We ran PET-OMat-S (machine-learned potential) on the (100) surface of LaTl5S4 in C2/m (16.6 Å film) and found that its surface energy per unit area is 0.02 J/m2.

When TiPdIn in P6<sub>3</sub>/mmc is calculated with r2SCAN, the density of states within about 0.4 eV of the Fermi energy is 0.709 states/eV per atom.

We ran HSE06+D3(BJ) on a Ga substitutional on Sn (Ga<sub>Sn</sub>) in TaSnS<sub>3</sub>Se in P3m1 (1 in 4) and found that its density of states within about 0.4 eV of the Fermi energy is 0.218 states/eV per atom.

When a Cd substitutional on In (Cd<sub>In</sub>) in Bi2Te3-type In<sub>2</sub>Te<sub>3</sub> (1 in 14) is calculated with r2SCAN (remark: doubtful: it includes the strain energy of another functional's geometry), the substitutional energy is 0.46 eV.